Relaxed structures from a DFT study of interstitial Ni at the Ga core of the Lomer edge dislocation in GaAs (F-43m)

They can include metastable forms and reference structures, such as a clean host or a free molecule. Learned potentials proposed many of the starting structures, and made any amorphous part.

The defect in the dipole's cell (As280Ga280Ni, charge +2, net moment 2 μB), relaxed in r2SCAN:
561
Lattice="19.9079 -20.1493 -2.0116 19.9108 20.1493 1.9971 0 0 16.0337" pbc="T T T"
Ga 19.943 -18.005 -0.007
As 22.043 -16.567 -0.01
As 18.07 -16.509 -0.007
Ga 20.445 -12.253 -0.009
Ga 24.44 -12.286 -0.01
Ga 16.547 -12.139 -0.006
Ga 12.633 -11.978 -0.004
As 26.512 -10.88 -0.009
As 18.536 -10.756 -0.008
As 22.459 -10.819 -0.011
As 10.615 -10.673 -0.003
As 14.637 -10.673 -0.006
Ga 8.625 -6.685 -0.008
Ga 12.604 -6.669 -0.008
Ga 16.509 -6.566 -0.007
Ga 20.379 -6.481 -0.008
Ga 24.383 -6.468 -0.009
Ga 28.468 -6.374 -0.01
Ga 32.575 -6.376 -0.011
As 10.602 -5.356 -0.004
As 6.712 -5.242 0.002
As 14.51 -5.222 -0.005
As 18.364 -5.041 -0.007
As 22.324 -5.028 -0.008
As 26.358 -4.973 -0.01
As 34.684 -4.975 -0.011
As 30.522 -4.852 -0.011
Ga 11.9 -1.243 0.015
Ga 5.453 -0.887 0.026
Ga 1.501 -0.757 0
Ga 15.71 -0.825 -0.004
Ga 19.708 -0.744 -0.007
Ga 23.736 -0.698 -0.008
Ga 37.305 -0.701 -0.013
Ga 27.822 -0.618 -0.01
Ga 33.223 -0.62 -0.012
Ga 9.47 -1.219 0.067
As 7.64 0.483 0.072
As 19.546 -19.403 1.997
Ga 18.29 -15.094 1.997
Ga 22.258 -15.143 1.996
As 20.33 -13.675 1.995
As 24.351 -13.746 1.991
As 16.475 -13.514 1.999
Ga 18.537 -9.363 1.996
Ga 22.463 -9.372 1.994
Ga 26.502 -9.389 1.995
Ga 30.523 -9.394 1.995
Ga 10.617 -9.332 2
Ga 14.629 -9.326 1.997
As 8.605 -8.016 2
As 12.619 -8.008 1.998
As 16.583 -7.932 1.997
As 20.478 -7.905 1.996
As 24.466 -7.929 1.995
As 28.511 -7.872 1.994
Ga 10.626 -4.029 2
Ga 6.821 -3.873 1.996
Ga 14.411 -3.869 2.003
Ga 18.177 -3.63 1.998
Ga 22.14 -3.597 1.996
Ga 26.224 -3.518 1.994
Ga 34.817 -3.521 1.993
Ga 30.521 -3.359 1.993
As 8.777 -2.519 2.019
As 12.455 -2.523 2.015
As 5.08 -2.249 2.033
As 16.126 -2.215 2
As 20.058 -2.148 1.998
As 24.064 -2.116 1.996
As 36.978 -2.118 1.992
As 28.224 -2.02 1.994
As 32.82 -2.021 1.992
Ga 13.08 1.915 2.007
Ga 8.249 1.975 2.042
Ga 4.047 2.091 2.006
Ga 17.193 2.1 1.999
Ga 21.199 2.147 1.997
Ga 25.133 2.207 1.996
Ga 35.919 2.207 1.991
Ga 28.793 2.685 1.994
Ga 32.259 2.684 1.993
As 10.643 3.131 1.996
As 6.247 3.459 1.992
As 15.006 3.476 2.001
As 19.105 3.588 1.998
As 23.072 3.64 1.997
As 26.771 3.936 1.995
As 34.281 3.937 1.993
As 30.526 4.282 1.994
Ga 8.603 7.736 2.007
Ga 12.637 7.734 2.006
Ga 16.708 7.867 2
Ga 20.699 7.898 1.998
Ga 24.593 8.006 1.996
Ga 28.51 8.17 1.995
As 10.619 9.251 2.002
As 14.632 9.271 2.002
As 18.685 9.334 1.999
As 22.607 9.395 1.997
As 26.502 9.47 1.996
Ga 24.618 13.571 1.998
Ga 16.75 13.677 2
Ga 20.749 13.658 1.999
As 18.808 15.116 1.999
As 22.762 15.095 2.002
Ga 19.944 -18.003 4.002
As 22.042 -16.567 4
As 18.07 -16.509 4.001
Ga 20.443 -12.252 4
Ga 24.44 -12.288 3.998
Ga 16.545 -12.137 4.002
Ga 12.632 -11.976 4.004
As 26.512 -10.882 3.998
As 18.535 -10.755 4.001
As 22.459 -10.82 3.998
As 10.615 -10.67 4.005
As 14.635 -10.67 4.002
Ga 8.63 -6.678 4.005
Ga 12.604 -6.667 4.002
Ga 16.511 -6.567 4.003
Ga 20.379 -6.481 4
Ga 24.383 -6.468 3.999
Ga 28.468 -6.374 3.998
Ga 32.576 -6.375 3.997
As 10.608 -5.359 4.006
As 6.725 -5.225 4.008
As 14.513 -5.226 4.006
As 18.366 -5.041 4.001
As 22.324 -5.028 4
As 26.358 -4.973 3.998
As 34.686 -4.975 3.997
As 30.522 -4.852 3.997
Ga 9.416 -1.216 4.015
Ga 11.849 -1.231 4.009
Ga 5.536 -0.823 4.011
Ga 15.698 -0.823 4.004
Ga 1.523 -0.747 4.009
Ga 19.704 -0.743 4.002
Ga 23.734 -0.698 4
Ga 37.312 -0.7 3.995
Ga 27.822 -0.618 3.999
Ga 33.225 -0.619 3.996
As 7.749 0.53 4.001
As 13.496 0.531 4.007
As 3.667 0.693 4.009
As 17.565 0.697 4.002
As 21.593 0.747 4.001
As 25.627 0.82 4
As 35.424 0.821 3.995
As 29.283 1.348 3.998
As 31.768 1.349 3.997
Ga 10.62 4.655 4.015
Ga 6.413 4.912 4.007
Ga 14.835 4.916 4.006
Ga 18.887 5.01 4.003
Ga 22.852 5.053 4.001
Ga 26.68 5.307 3.999
Ga 34.373 5.308 3.997
Ga 30.527 5.58 3.998
As 8.584 6.221 4.005
As 12.655 6.22 4.005
As 16.796 6.413 4.004
As 20.815 6.477 4.002
As 24.665 6.632 4
As 28.517 6.839 3.999
As 32.536 6.841 3.998
Ga 14.637 10.759 4.006
Ga 18.677 10.777 4.004
Ga 22.602 10.785 4.002
Ga 26.511 10.814 3.999
As 16.672 12.219 4.005
As 20.66 12.242 4.004
As 24.558 12.212 4.004
As 12.627 12.277 4.005
Ga 18.989 16.546 4.003
Ga 22.938 16.496 4.012
As 21.071 17.994 4.005
As 19.546 -19.403 6.005
Ga 18.289 -15.093 6.005
Ga 22.258 -15.143 6.004
As 20.329 -13.674 6.005
As 24.351 -13.745 6.005
As 16.474 -13.513 6.007
Ga 18.538 -9.364 6.006
Ga 22.463 -9.372 6.003
Ga 26.502 -9.389 6.001
Ga 30.524 -9.394 6
Ga 10.617 -9.331 6.009
Ga 14.629 -9.326 6.008
As 8.604 -8.017 6.01
As 12.62 -8.007 6.008
As 16.585 -7.935 6.006
As 20.478 -7.905 6.004
As 24.466 -7.929 6.003
As 28.511 -7.872 6.001
Ga 10.619 -4.024 6.009
Ga 6.839 -3.859 6.01
Ga 14.402 -3.861 6.007
Ga 18.175 -3.629 6.005
Ga 22.139 -3.597 6.004
Ga 26.224 -3.518 6.002
Ga 34.82 -3.52 6
Ga 30.522 -3.359 6.001
As 8.79 -2.508 6.008
As 12.447 -2.515 6.008
As 5.111 -2.217 6.011
As 16.124 -2.215 6.006
As 20.058 -2.148 6.005
As 24.064 -2.116 6.004
As 36.983 -2.117 5.999
As 28.225 -2.02 6.003
As 32.822 -2.021 6.001
Ga 8.199 1.928 6.01
Ga 13.062 1.917 6.007
Ga 4.051 2.1 6.012
Ga 17.188 2.1 6.006
Ga 21.197 2.146 6.005
Ga 25.132 2.207 6.005
Ga 35.919 2.208 5.999
Ga 28.793 2.685 6.002
Ga 32.259 2.685 6.001
As 10.622 3.113 6.008
As 6.244 3.464 6.009
As 14.999 3.471 6.007
As 19.102 3.586 6.006
As 23.071 3.639 6.005
As 26.771 3.936 6.003
As 34.281 3.937 6.001
As 30.526 4.282 6.002
Ga 8.601 7.729 6.009
Ga 12.633 7.727 6.008
Ga 16.707 7.866 6.007
Ga 20.7 7.898 6.006
Ga 24.595 8.008 6.004
Ga 28.511 8.172 6.003
As 10.617 9.248 6.009
As 14.629 9.267 6.008
As 18.684 9.333 6.007
As 22.608 9.395 6.006
As 26.503 9.472 6.003
Ga 24.634 13.584 6.004
Ga 16.753 13.678 6.008
Ga 20.753 13.661 6.01
As 18.812 15.118 6.008
As 22.768 15.097 6.015
Ga 19.943 -18.004 8.009
As 22.044 -16.567 8.009
As 18.071 -16.509 8.009
Ga 20.444 -12.253 8.01
Ga 24.44 -12.287 8.007
Ga 16.546 -12.137 8.012
Ga 12.632 -11.976 8.013
As 26.512 -10.88 8.006
As 18.536 -10.755 8.011
As 22.459 -10.819 8.008
As 10.615 -10.67 8.013
As 14.636 -10.671 8.012
Ga 8.63 -6.678 8.015
Ga 12.604 -6.667 8.014
Ga 16.51 -6.567 8.009
Ga 20.379 -6.481 8.008
Ga 24.383 -6.468 8.007
Ga 28.468 -6.374 8.005
Ga 32.576 -6.375 8.004
As 10.608 -5.359 8.011
As 6.725 -5.225 8.012
As 14.513 -5.225 8.008
As 18.365 -5.041 8.009
As 22.324 -5.028 8.008
As 26.359 -4.973 8.006
As 34.686 -4.975 8.004
As 30.523 -4.852 8.005
Ga 9.416 -1.218 8.004
Ga 11.849 -1.232 8.006
Ga 5.537 -0.823 8.012
Ga 15.698 -0.823 8.008
Ga 1.523 -0.747 8.016
Ga 19.704 -0.744 8.009
Ga 23.735 -0.698 8.008
Ga 37.312 -0.7 8.003
Ga 27.822 -0.618 8.007
Ga 33.225 -0.619 8.005
As 7.75 0.529 8.017
As 13.495 0.53 8.007
As 3.667 0.693 8.014
As 17.565 0.697 8.009
As 21.593 0.747 8.009
As 25.627 0.82 8.009
As 35.424 0.821 8.003
As 29.283 1.348 8.006
As 31.768 1.348 8.005
Ga 10.62 4.655 8.002
Ga 6.413 4.913 8.013
Ga 14.835 4.916 8.008
Ga 18.886 5.009 8.009
Ga 22.853 5.054 8.009
Ga 26.681 5.307 8.007
Ga 34.372 5.309 8.005
Ga 30.527 5.58 8.006
As 8.584 6.221 8.013
As 12.656 6.22 8.012
As 16.797 6.413 8.01
As 20.815 6.477 8.01
As 24.666 6.633 8.008
As 28.517 6.84 8.007
As 32.536 6.841 8.005
Ga 14.637 10.759 8.01
Ga 18.676 10.775 8.011
Ga 22.605 10.788 8.009
Ga 26.511 10.814 8.008
As 16.672 12.219 8.011
As 20.659 12.24 8.01
As 24.562 12.217 8.008
As 12.627 12.277 8.012
Ga 18.997 16.549 8.011
Ga 22.964 16.519 8.01
As 21.082 17.999 8.01
As 19.536 -19.403 10.014
Ga 18.291 -15.094 10.014
Ga 22.262 -15.145 10.013
As 20.333 -13.676 10.014
As 24.354 -13.745 10.014
As 16.476 -13.515 10.015
Ga 18.537 -9.362 10.014
Ga 22.462 -9.37 10.011
Ga 26.503 -9.388 10.01
Ga 30.524 -9.393 10.008
Ga 10.616 -9.332 10.018
Ga 14.63 -9.327 10.018
As 8.605 -8.017 10.019
As 12.619 -8.008 10.018
As 16.582 -7.932 10.015
As 20.477 -7.904 10.013
As 24.466 -7.928 10.011
As 28.511 -7.872 10.01
Ga 10.627 -4.03 10.018
Ga 6.822 -3.873 10.024
Ga 14.411 -3.868 10.011
Ga 18.178 -3.63 10.012
Ga 22.14 -3.598 10.012
Ga 26.225 -3.518 10.011
Ga 34.818 -3.521 10.009
Ga 30.521 -3.359 10.01
As 8.779 -2.52 10
As 12.454 -2.523 10.001
As 5.081 -2.248 9.99
As 16.126 -2.215 10.012
As 20.059 -2.148 10.013
As 24.064 -2.116 10.012
As 36.978 -2.118 10.007
As 28.225 -2.021 10.011
As 32.82 -2.021 10.009
Ga 13.081 1.914 10.007
Ga 8.251 1.975 9.975
Ga 4.047 2.091 10.018
Ga 17.193 2.1 10.012
Ga 21.199 2.146 10.013
Ga 25.133 2.207 10.013
Ga 35.919 2.207 10.007
Ga 28.793 2.685 10.01
Ga 32.259 2.684 10.009
As 10.644 3.132 10.02
As 6.249 3.459 10.026
As 15.006 3.476 10.013
As 19.105 3.587 10.014
As 23.072 3.639 10.013
As 26.771 3.936 10.011
As 34.281 3.937 10.009
As 30.527 4.282 10.01
Ga 8.603 7.736 10.012
Ga 12.637 7.735 10.01
Ga 16.708 7.866 10.014
Ga 20.7 7.898 10.013
Ga 24.595 8.007 10.012
Ga 28.511 8.171 10.011
As 10.619 9.251 10.015
As 14.632 9.271 10.014
As 18.685 9.333 10.015
As 22.609 9.395 10.011
As 26.503 9.472 10.012
Ga 24.634 13.584 10.012
Ga 16.752 13.678 10.015
Ga 20.753 13.661 10.011
As 18.812 15.118 10.013
As 22.768 15.097 10.004
Ga 9.466 -1.209 11.949
Ga 19.947 -18.007 12.018
As 22.057 -16.573 12.016
As 18.074 -16.51 12.018
Ga 20.445 -12.252 12.017
Ga 24.44 -12.284 12.015
Ga 16.547 -12.139 12.019
Ga 12.633 -11.978 12.021
As 26.512 -10.879 12.015
As 18.535 -10.755 12.018
As 22.459 -10.817 12.015
As 10.615 -10.673 12.021
As 14.637 -10.673 12.02
Ga 8.625 -6.686 12.028
Ga 12.605 -6.67 12.024
Ga 16.509 -6.566 12.02
Ga 20.379 -6.48 12.016
Ga 24.383 -6.468 12.015
Ga 28.468 -6.374 12.014
Ga 32.575 -6.376 12.014
As 10.603 -5.359 12.02
As 6.712 -5.243 12.017
As 14.51 -5.222 12.019
As 18.364 -5.04 12.017
As 22.324 -5.028 12.017
As 26.358 -4.973 12.015
As 34.684 -4.975 12.013
As 30.522 -4.852 12.014
Ga 11.898 -1.241 12
Ga 5.455 -0.885 11.998
Ga 1.502 -0.757 12.024
Ga 15.71 -0.825 12.016
Ga 19.708 -0.744 12.017
Ga 23.736 -0.698 12.017
Ga 37.305 -0.701 12.012
Ga 27.823 -0.618 12.015
Ga 33.223 -0.619 12.013
As 7.639 0.49 11.951
As 13.512 0.541 12.014
As 3.64 0.686 12.019
As 17.572 0.7 12.017
As 21.595 0.747 12.017
As 25.628 0.82 12.017
As 35.42 0.821 12.011
As 29.283 1.348 12.015
As 31.768 1.349 12.014
Ga 10.632 4.691 12.006
Ga 6.422 4.92 12.019
Ga 14.839 4.918 12.017
Ga 18.889 5.009 12.018
Ga 22.853 5.053 12.017
Ga 26.681 5.307 12.015
Ga 34.374 5.308 12.013
Ga 30.528 5.58 12.014
As 8.587 6.233 12.02
As 12.668 6.234 12.016
As 16.799 6.415 12.019
As 20.816 6.478 12.018
As 24.666 6.632 12.016
As 28.517 6.839 12.015
As 32.537 6.84 12.013
Ga 14.637 10.759 12.019
Ga 18.677 10.776 12.018
Ga 22.601 10.784 12.015
Ga 26.51 10.814 12.017
As 16.672 12.219 12.019
As 20.66 12.242 12.015
As 24.558 12.212 12.012
As 12.628 12.277 12.02
Ga 18.989 16.545 12.018
Ga 22.94 16.497 12.008
As 21.072 17.994 12.014
As 19.535 -19.403 14.022
Ga 18.292 -15.094 14.022
Ga 22.262 -15.145 14.02
As 20.333 -13.676 14.02
As 24.354 -13.745 14.016
As 16.477 -13.515 14.024
Ga 18.538 -9.363 14.022
Ga 22.462 -9.37 14.02
Ga 26.503 -9.388 14.02
Ga 30.524 -9.393 14.02
Ga 10.617 -9.336 14.026
Ga 14.631 -9.329 14.024
As 8.603 -8.026 14.027
As 12.621 -8.012 14.025
As 16.583 -7.933 14.023
As 20.477 -7.903 14.021
As 24.466 -7.928 14.02
As 28.511 -7.872 14.019
Ga 10.69 -4.034 14.023
Ga 6.782 -3.898 14.026
Ga 14.417 -3.866 14.024
Ga 18.181 -3.632 14.022
Ga 22.141 -3.598 14.021
Ga 26.225 -3.518 14.019
Ga 34.816 -3.522 14.017
Ga 30.52 -3.359 14.018
As 8.773 -2.573 14.028
As 12.469 -2.49 14.024
As 5.072 -2.243 14.028
As 16.131 -2.212 14.023
As 20.06 -2.148 14.022
As 24.065 -2.116 14.021
As 36.976 -2.119 14.016
As 28.225 -2.02 14.02
As 32.819 -2.022 14.017
Ni 8.327 -0.28 14.033
Ga 13.093 1.912 14.024
Ga 4.052 2.068 14.029
Ga 8.319 2.078 14.017
Ga 17.197 2.1 14.022
Ga 21.2 2.146 14.022
Ga 25.134 2.207 14.021
Ga 35.921 2.207 14.016
Ga 28.794 2.685 14.019
Ga 32.26 2.684 14.018
As 10.676 3.184 14.024
As 6.265 3.453 14.027
As 15.01 3.479 14.024
As 19.107 3.589 14.023
As 23.073 3.64 14.022
As 26.771 3.936 14.02
As 34.283 3.936 14.017
As 30.528 4.282 14.019
Ga 8.605 7.739 14.026
Ga 12.637 7.736 14.025
Ga 16.708 7.867 14.024
Ga 20.7 7.898 14.022
Ga 24.593 8.006 14.02
Ga 28.51 8.17 14.019
As 10.62 9.253 14.026
As 14.632 9.271 14.024
As 18.685 9.334 14.023
As 22.607 9.395 14.02
As 26.502 9.47 14.019
Ga 24.619 13.571 14.018
Ga 16.75 13.676 14.024
Ga 20.749 13.658 14.021
As 18.808 15.116 14.022
As 22.762 15.094 14.017
As 13.512 0.541 16.033
As 3.64 0.686 16.038
As 17.572 0.7 16.028
As 21.595 0.748 16.026
As 25.627 0.82 16.026
As 35.42 0.822 16.02
As 29.282 1.348 16.023
As 31.768 1.349 16.022
Ga 10.631 4.691 16.045
Ga 6.422 4.92 16.034
Ga 14.839 4.918 16.031
Ga 18.889 5.01 16.028
Ga 22.853 5.054 16.026
Ga 26.68 5.307 16.024
Ga 34.374 5.307 16.022
Ga 30.527 5.58 16.023
As 8.587 6.233 16.033
As 12.667 6.234 16.034
As 16.799 6.415 16.029
As 20.816 6.478 16.027
As 24.666 6.633 16.025
As 28.517 6.839 16.024
As 32.537 6.84 16.022
Ga 14.636 10.759 16.03
Ga 18.676 10.776 16.028
Ga 22.6 10.783 16.026
Ga 26.506 10.81 16.025
As 16.671 12.219 16.029
As 20.659 12.241 16.027
As 24.555 12.21 16.025
As 12.627 12.277 16.03
Ga 18.986 16.543 16.027
Ga 22.936 16.491 16.026
As 21.068 17.99 16.026
